Simulation summary

compound & case & method & remark & result \\
\hline
hydrogenated amorphous silicon-carbon alloy (a-SiC:H) with 42 at.% H (model composition Si$_{40}$C$_{44}$H$_{60}$) & one NO molecule, at rest in the deepest energy well of a single cell, centered 2.46 Å from the closest atom of the undisturbed matrix, with a closest contact of 2.46 Å between O and H & r²SCAN+rVV10 & the glass is a bond-switching model; the search can miss sites where the gas takes an electron or reacts & Bader charge of the molecule -0.05 e; share of the free molecule's spin that stays on it 0.97; bond length in the molecule 1.167 Å; largest displacement of an atom of the glass 0.12 Å; strain energy of the glass 0.01 eV \\
Cr–I pair (neutral atoms, isolated) & lowest electronic state found, interaction energy divided by the bare nuclear Coulomb repulsion & scalar-relativistic r²SCAN & not checked against measurements & screening function (1.3 Å apart) 0.00354; screening function (1.4 Å apart) 0.00253; screening function (1.5 Å apart) 0.00177; screening function (1.6 Å apart) 0.00118; screening function (1.8 Å apart) 0.000413; screening function (2 Å apart) -2.03e-05 \\
a-InGaZnO$_{4}$ with 6.9 OH/nm² & reaction O-AlMeCl* + H2O → O-AlCl(OH)* + CH4 (co-reactant's ligand exchange; following O-H* + AlMe2Cl → O-AlMeCl* + CH4; the grafted Al is bonded to one O and one OH of the surface), 1.16 nm² slab cell & RPBE//r²SCAN+rVV10 & not checked against measurements; one patch of a glass that a learned potential made; other bonds change too & reaction energy (from the separated reactants to the separated products) -1.27 eV; reaction energy (from the separated reactants to the adsorbed products, before desorption) -1.13 eV; desorption energy of the gaseous product -0.14 eV \\
antiparallel (AP) bilayer HfSe$_{2}$ at 50% of the sliding displacement from AbC/AcB to AbC/BaC & stacking read from the bottom up, capitals denote anions, electrostatically doped in a symmetric double-gate geometry, carrier temperature 300 K, ions clamped & DFT-LDA & not checked against measurements & electronic free energy relative to AbC AcB stacking with 3×10¹³ holes per cm² 12.09 meV per unit cell; electronic free energy relative to AbC AcB stacking with 1×10¹³ holes per cm² 12.29 meV per unit cell; electronic free energy relative to AbC AcB stacking with 0.3×10¹³ holes per cm² 12.28 meV per unit cell; electronic free energy relative to AbC AcB stacking with no carriers 12.29 meV per unit cell; electronic free energy relative to AbC AcB stacking with 0.3×10¹³ electrons per cm² 12.35 meV per unit cell; electronic free energy relative to AbC AcB stacking with 1×10¹³ electrons per cm² 12.39 meV per unit cell \\
bare Rh(111) & Cl atom (bonded to Ta) of intact adsorbed TaCl5, coverage 1.01 per nm² & r²SCAN ΔSCF on r²SCAN+rVV10 geometries & not checked against measurements & initial-state part of the Cl 2p3/2 shift (relative to Cl bonded to Ta in gaseous TaCl5, 2.27 Å from its heavy neighbour, after adding the adsorbate-free surface's work function) -1.40 eV \\
bare Ru(0001) & band of the C-C stretch of CH bonded to two C and Ru (mixed with the bend of CH bonded to two C and Ru; the highest in wavenumber of 4 such; 2 modes per cell) at the reacting site after the step aniline → NHPh* + H* (aniline dissociates at a bond to H), 1.0 nm² cell & DFT (PBEsol) & such values missed their lab check in r2SCAN+rVV10; the product may have lower forms & harmonic wavenumber (intensity-weighted mean) 1420 cm-1 \\
indium zinc oxide (amorphous, 1 In per 5 Zn) & O atom (neighbours Zn at 1.99 Å (which has 3 O), Zn at 2.03 Å (4 O), Zn at 2.06 Å (4 O), In at 2.24 Å (6 O); 2.49 Å from the defect) with the most spin in its sphere at interstitial H (charge 0; as H on metal; nearest metals Zn at 1.7 Å, Zn at 1.7 Å, In at 2.8 Å, Zn at 3.0 Å and In at 3.0 Å) & DFT (r2SCAN) & a learned potential made the glass; the structure isn't a minimum in HSE06; this form is never the stable one in HSE06 & isotropic ¹⁷O hyperfine coupling -21.0 MHz; principal ¹⁷O hyperfine value (smallest in size) 10.0 MHz; principal ¹⁷O hyperfine value (middle in size) 10.0 MHz; principal ¹⁷O hyperfine value (largest in size) -84.0 MHz \\
the gas-phase dissociation Pd(acac)2 → Pd(acac) + acac & acac: acetylacetonato & r²SCAN-D4//ωB97X-D3(BJ) & not checked against measurements & bond dissociation energy at 0 K 3.80 eV \\
the reaction CH3NCN* → CH3N* + CN* on Si-terminated CoSi2(111) & - & optB88-vdW//rev-vdW-DF2 & not checked against measurements & reaction energy (each species adsorbed separately) 0.40 eV \\
formation of SiH* and Me-amd* from SiHN(C(CH$_{3}$)(NCH$_{3}$))(CH$_{3}$)* on the Si-terminated (011) facet of RhSi in the MnP structure (indexed with b < a < c) & Me-amd: N,N'-dimethylacetamidinate & harmonic transition-state theory on r²SCAN+rVV10//rev-vdW-DF2 & the same calculation in rev-vdW-DF2 missed its lab check on barriers; the saddle has no imaginary mode on a rigid slab & log10 of the forward rate constant in s⁻¹ (200 °C) 3.9; log10 of the forward rate constant in s⁻¹ (300 °C) 5.4; log10 of the forward rate constant in s⁻¹ (400 °C) 6.4; log10 of the backward rate constant in s⁻¹ (300 °C, per site at unit coverages) 8.4 \\
monoclinic hafnium dioxide & point defect Ir$_{Hf}$, N↑ − N↓ equivalent to 1 μB at q = 0 and 0 μB at q = -1 & DD-r²SCAN & - & transition level above valence band (0/-1) 3.03 eV; transition level below conduction band (0/-1) 3.55 eV \\
Sn on W's site in free-standing monolayer 2H-WS2 & - & dielectric-dependent range-separated hybrid r²SCAN & such values missed their lab check & transition level above valence band (-1/-2) 2.46 eV; transition level below conduction band (-1/-2) 0.46 eV; transition level relative to the vacuum level (-1/-2) -3.97 eV \\
alpha-aluminum trifluoride & point defect Si$_{F}$, chemical potentials referenced to the elemental phases & hybrid DFT (HSE06) & not checked against measurements & formation energy with Fermi level in mid gap 9.42 eV; most stable charge with Fermi level in mid gap 1 e; formation energy with Fermi level at valence band top (charge +3) -5.64 eV; formation energy with Fermi level at valence band top (charge +2) -0.86 eV; formation energy with Fermi level at valence band top (charge +1) 4.15 eV; formation energy with Fermi level at valence band top (charge 0) 11.33 eV \\
gas-phase reaction HCl + SiF(OSiH3)3 → HF + SiCl(OSiH3)3 & second reactant: a molecular model of a fluoride; surface modeled: silica & transition-state theory with Eckart tunneling on CCSD(T)//ωB97X-D3(BJ) & not checked against measurements & log10 of the rate constant in cm³ molecule⁻¹ s⁻¹ (100 °C, high-pressure limit) -38.7; log10 of the rate constant in cm³ molecule⁻¹ s⁻¹ (200 °C, high-pressure limit) -33.4; log10 of the rate constant in cm³ molecule⁻¹ s⁻¹ (300 °C, high-pressure limit) -29.9; log10 of the rate constant in cm³ molecule⁻¹ s⁻¹ (400 °C, high-pressure limit) -27.4 \\
As–I pair (neutral atoms, isolated) & collision: head-on, energy: CM frame, electronic state: lowest found & scalar-relativistic LDA & not checked against measurements & distance of closest approach (at 1 eV) 1.910 Å; distance of closest approach (at 3 eV) 1.837 Å; distance of closest approach (at 10 eV) 1.675 Å; distance of closest approach (at 30 eV) 1.455 Å; distance of closest approach (at 100 eV) 1.164 Å; distance of closest approach (at 300 eV) 0.911 Å \\
gas-phase dissociation GaH(NMe3)⁺ → Ga(NMe3)⁺ + H & - & ωB97M-V//ωB97X-D3(BJ) & not checked against measurements & dissociation energy at 0 K 0.88 eV \\